Simulation summary

Ba2O6SbTa (space group No. 148), under an applied pressure of 6 GPa by r²SCAN -> atomic volume 14.7 Å³ per atom
Ca2CuO4Zn (space group No. 65) by r²SCAN -> formation energy from the elements -2.15 eV per atom